## model 2 of the SiO2/Si(001) interface, O atom (bonded to 2 Si at 1.59 to 1.62 Å with an angle of 144°; 1.7 Å from the defect's centre; 0.2 Å into the amorphous SiO2 from the interface) at a regular Si-Si bond with added Cl (charge -1; 1.1 Å into the Si from the interface) in a stack
HSE results
remark: one small model of the interface; the passivant doesn't stay bonded at the defect
net charge on O from ground-state IAO population analysis: -0.91 e

## amorphous HfO2 on amorphous Al2O3, O atom (bonded to 3 Hf at 2.06 to 2.12 Å; 1.5 Å from the defect's centre; 5.9 Å into the amorphous HfO2 from the interface) at interstitial H (charge +1; 4.7 Å into the amorphous HfO2 from the interface) in a stack
HSE results
remark: one small model of the interface
net charge on O from ground-state IAO population analysis: -0.78 e

## m-ZrO2(001) on a-SiO2, O atom (bonded to 1 Si at 1.60 Å and 1 Zr at 2.01 Å with an angle of 147°; 1.3 Å into the amorphous SiO2 from the interface) in a stack
HSE results
remark: one small model of the interface
net charge on O from ground-state IAO population analysis: -0.86 e

## HfO2/SiO2 on Si(001) (model 2), O atom (bonded to 2 Si at 1.60 to 1.68 Å with an angle of 146°; 3.0 Å from the defect's centre; 1.0 Å into the amorphous SiO2 from the Si/SiO2 interface at the channel's upper face) at a Si dangling bond (backed by three Si) (charge -1; 0.4 Å into the Si from the Si/SiO2 interface at the channel's upper face) in a stack
HSE results
remark: one small model of the interface
net charge on O from ground-state IAO population analysis: -0.90 e

## amorphous Al2O3 film on SnO(001), O atom (bonded to 3 Al at 1.79 to 1.99 Å; 1.6 Å into the amorphous Al2O3 from the interface) in a stack
HSE06 on HSE06+D3(BJ) geometries results
remark: one small model of the interface
net charge on O from ground-state IAO population analysis: -0.91 e

## Hf0.5Zr0.5O2/SiO2 on Si(001), O atom (bonded to 1 Zr at 2.08 Å and 2 Hf at 2.12 to 2.16 Å; 4.4 Å into the amorphous Hf0.5Zr0.5O2 from the SiO2/Hf0.5Zr0.5O2 interface nearest the channel's upper face) in a stack
HSE results
remark: one small model of the interface
net charge on O from ground-state IAO population analysis: -0.79 e

## Si(001)–HfO2 interface, O atom (bonded to 2 Si at 1.72 to 1.74 Å and 1 Hf at 2.24 Å; at the interface) in a stack
HSE results
remark: one small model of the interface
net charge on O from ground-state IAO population analysis: -0.84 e

## orthorhombic Hf0.5Zr0.5O2(100) slab supported on non-crystalline Al2O3, O atom (bonded to 2 Al at 1.75 to 1.84 Å and 1 Hf at 2.28 Å; 0.8 Å into the amorphous Al2O3 from the interface) in a stack
HSE results
remark: one small model of the interface; the alloy is an ordered stand-in
net charge on O from ground-state IAO population analysis: -0.90 e

## SiO2 on fully relaxed (001) Si0.5Ge0.5, O atom (bonded to 2 Si at 1.62 to 1.63 Å with an angle of 137°; 5.7 Å into the amorphous SiO2 from the interface) in a stack
HSE results
remark: one small model of the interface; the alloy is an ordered stand-in
net charge on O from ground-state IAO population analysis: -0.92 e

## a-HfO2/a-InGaZn4O7 stack, O atom (bonded to 3 Hf at 1.95 to 2.24 Å; 5.6 Å into the amorphous HfO2 from the interface) in a stack
HSE results
remark: one small model of the interface
net charge on O from ground-state IAO population analysis: -0.72 e

## film of ZrO2 on SiO2-covered Si(001), O atom (bonded to 4 Zr at 2.04 to 2.79 Å; 0.6 Å into the amorphous ZrO2 from the SiO2/ZrO2 interface nearest the channel's upper face) in a stack
HSE results
remark: one small model of the interface
net charge on O from ground-state IAO population analysis: -0.77 e

## amorphous SiO2 on amorphous InGaZnO4, O atom (bonded to 1 H at 0.99 Å and 2 In at 2.03 to 2.08 Å; bonded to the added H; 1.2 Å into the amorphous InGaZnO4 from the interface) at an O vacancy with added H (charge +3; 1.8 Å into the amorphous InGaZnO4 from the interface) in a stack
HSE results
remark: one small model of the interface; includes a wider rearrangement of the stack; atoms move off their sites; the passivant doesn't stay bonded at the defect
net charge on O from ground-state IAO population analysis: -0.77 e